Computed values

Task: estimate the r2SCAN result for MgAg4Ga3 [C2/m].
Answer: reflectivity (450 nm) 79 %, reflectivity (550 nm) 79 %, reflectivity (633 nm) 80 % and reflectivity (650 nm) 80 %

Task: estimate the r2SCAN+rVV10 result for SiSe [C2].
Answer: reflectivity (450 nm) 23 %, reflectivity (550 nm) 23 %, reflectivity (633 nm) 22 % and reflectivity (650 nm) 22 %

Q: What does r2SCAN give for CaAgIn [Pnma]?
A: The reflectivity (450 nm) is 64 %, the reflectivity (550 nm) is 66 %, the reflectivity (633 nm) is 64 % and the reflectivity (650 nm) is 63 %.

Q: What does r2SCAN give for La4AuO7 [C2/m]?
A: The reflectivity (450 nm) is 15 %, the reflectivity (550 nm) is 13 %, the reflectivity (633 nm) is 11 % and the reflectivity (650 nm) is 11 %.

Q: What does r2SCAN give for Zr2Pd3In [P-3m1]?
A: The reflectivity (450 nm) is 39 %, the reflectivity (550 nm) is 40 %, the reflectivity (633 nm) is 47 % and the reflectivity (650 nm) is 48 %.

Task: estimate the r2SCAN result for PdAu2Zn2 [R-3m].
Answer: reflectivity (450 nm) 47 %, reflectivity (550 nm) 73 %, reflectivity (633 nm) 77 % and reflectivity (650 nm) 77 %

Q: What does r2SCAN give for InTiS2 [C2/m]?
A: The reflectivity (450 nm) is 39 %, the reflectivity (550 nm) is 44 %, the reflectivity (633 nm) is 44 % and the reflectivity (650 nm) is 44 %.

Q: What does r2SCAN give for CaLaGe3 [Cmcm]?
A: The reflectivity (450 nm) is 44 %, the reflectivity (550 nm) is 44 %, the reflectivity (633 nm) is 47 % and the reflectivity (650 nm) is 49 %.

Q: What does r2SCAN+rVV10 give for La2InBi4 [P-4m2]?
A: The reflectivity (450 nm) is 51 %, the reflectivity (550 nm) is 52 %, the reflectivity (633 nm) is 50 % and the reflectivity (650 nm) is 50 %.

Task: estimate the r2SCAN result for Ag2Zn2Ga [P4/mbm].
Answer: reflectivity (450 nm) 80 %, reflectivity (550 nm) 82 %, reflectivity (633 nm) 84 % and reflectivity (650 nm) 85 %

Q: What does r2SCAN+rVV10 give for PtBi4 [C2/c]?
A: The reflectivity (450 nm) is 61 %, the reflectivity (550 nm) is 58 %, the reflectivity (633 nm) is 58 % and the reflectivity (650 nm) is 58 %.

Task: estimate the r2SCAN result for ScCoCuSi2 [I-4m2].
Answer: reflectivity (450 nm) 45 %, reflectivity (550 nm) 44 %, reflectivity (633 nm) 53 % and reflectivity (650 nm) 53 %

Task: estimate the r2SCAN result for Pt3AgB [Imm2].
Answer: reflectivity (450 nm) 49 %, reflectivity (550 nm) 57 %, reflectivity (633 nm) 60 % and reflectivity (650 nm) 61 %

Q: What does r2SCAN give for Sr2MgAg4Al3 [P-4m2]?
A: The reflectivity (450 nm) is 66 %, the reflectivity (550 nm) is 71 %, the reflectivity (633 nm) is 75 % and the reflectivity (650 nm) is 75 %.

Q: What does r2SCAN give for CaIrZnIn [C2/m]?
A: The reflectivity (450 nm) is 51 %, the reflectivity (550 nm) is 57 %, the reflectivity (633 nm) is 56 % and the reflectivity (650 nm) is 56 %.

Q: What does r2SCAN give for Zr6CoPd2 [P-62m]?
A: The reflectivity (450 nm) is 54 %, the reflectivity (550 nm) is 61 %, the reflectivity (633 nm) is 60 % and the reflectivity (650 nm) is 61 %.